Boltzmann equation in the hybrid HSE06 predicts that rhombohedral Cs4CdBi2 in R-3m (temperature: 300) has an average lattice thermal conductivity at 300 K (HSE06) of 0.38 W/(m K), a LTC in the most thermally resistive direction at 300 K from the phonon Boltzmann equation at the HSE06 level of 0.29 W/(m K), a HSE06 Boltzmann-transport lattice thermal conductivity anisotropy (highest/lowest direction) at 300 K of 1.44, a mean relative phonon linewidth at 300 K (BTE, HSE06) of 4.89 % and an off-diagonal fraction κOD/κL at 300 K from phonon Boltzmann transport at the HSE06 level of 13.06 %.
Boltzmann equation in the hybrid HSE06 predicts that orthorhombic YWN3 in Pnma (temperature: 300) has an average lattice thermal conductivity at 300 K (HSE06) of 6.85 W/(m K), a LTC in the most thermally resistive direction at 300 K from the phonon Boltzmann equation at the HSE06 level of 4.29 W/(m K), a HSE06 Boltzmann-transport lattice thermal conductivity anisotropy (highest/lowest direction) at 300 K of 2.52, an average frequency-normalised phonon broadening at 300 K at the HSE06 level of 1.9 % and an off-diagonal fraction κOD/κL at 300 K from phonon Boltzmann transport at the HSE06 level of 4.14 %.
Boltzmann equation in the hybrid HSE06 predicts that rock-salt YN in Fm-3m (temperature: 300) has an average lattice thermal conductivity at 300 K (HSE06) of 21.3 W/(m K), a LTC in the most thermally resistive direction at 300 K from the phonon Boltzmann equation at the HSE06 level of 21.26 W/(m K), a HSE06 Boltzmann-transport lattice thermal conductivity anisotropy (highest/lowest direction) at 300 K of 1.00, a mean relative phonon linewidth at 300 K (BTE, HSE06) of 1.76 % and an off-diagonal fraction κOD/κL at 300 K from phonon Boltzmann transport at the HSE06 level of 0.75 %.
Boltzmann equation in the hybrid HSE06 gives LiLa2VO6 in P-1 (temperature: 300) an average lattice thermal conductivity at 300 K (HSE06) of 3.58 W/(m K), a LTC in the most thermally resistive direction at 300 K from the phonon Boltzmann equation at the HSE06 level of 2.02 W/(m K), a HSE06 Boltzmann-transport lattice thermal conductivity anisotropy (highest/lowest direction) at 300 K of 2.30, an average frequency-normalised phonon broadening at 300 K at the HSE06 level of 2.3 % and an off-diagonal fraction κOD/κL at 300 K from phonon Boltzmann transport at the HSE06 level of 13.00 %.
Boltzmann equation in the hybrid HSE06 gives Ru2AlP in P21 (temperature: 300) an average lattice thermal conductivity at 300 K (HSE06) of 15.1 W/(m K), a LTC in the most thermally resistive direction at 300 K from the phonon Boltzmann equation at the HSE06 level of 13.51 W/(m K), a HSE06 Boltzmann-transport lattice thermal conductivity anisotropy (highest/lowest direction) at 300 K of 1.19, a mean relative phonon linewidth at 300 K (BTE, HSE06) of 0.55 % and an off-diagonal fraction κOD/κL at 300 K from phonon Boltzmann transport at the HSE06 level of 0.51 %.
Boltzmann equation in the hybrid HSE06 gives tetragonal BaNd2MnO5 in I4/mcm (temperature: 300) (remark: without scattering by spins) an average lattice thermal conductivity at 300 K (HSE06) of 1.81 W/(m K), a LTC in the most thermally resistive direction at 300 K from the phonon Boltzmann equation at the HSE06 level of 1.81 W/(m K) and a HSE06 Boltzmann-transport lattice thermal conductivity anisotropy (highest/lowest direction) at 300 K of 1.01.
Boltzmann equation in the hybrid HSE06 predicts that monoclinic MoGeAs in C2/m (temperature: 300) (remark: without scattering by electrons; metallic, and in good metals electrons carry most of the heat; the lattice part leaves out scattering by electrons, so may be too high) has an average lattice thermal conductivity at 300 K (HSE06) of 17.7 W/(m K), a LTC in the most thermally resistive direction at 300 K from the phonon Boltzmann equation at the HSE06 level of 14.82 W/(m K) and a HSE06 Boltzmann-transport lattice thermal conductivity anisotropy (highest/lowest direction) at 300 K of 1.29.
Boltzmann equation in the hybrid HSE06 predicts that pyrite-type tin dioxide in Pa-3 (temperature: 300) has an average lattice thermal conductivity at 300 K (HSE06) of 20.8 W/(m K), a LTC in the most thermally resistive direction at 300 K from the phonon Boltzmann equation at the HSE06 level of 20.83 W/(m K), a HSE06 Boltzmann-transport lattice thermal conductivity anisotropy (highest/lowest direction) at 300 K of 1.00, a mean relative phonon linewidth at 300 K (BTE, HSE06) of 1.02 % and an off-diagonal fraction κOD/κL at 300 K from phonon Boltzmann transport at the HSE06 level of 1.75 %. Experiment gives SnO2 (P42/mnm) a thermal conductivity of 30.3 W/(m K) (ceramic, 311 K, 98% SnO2, bulk density 6.62 g/cm3).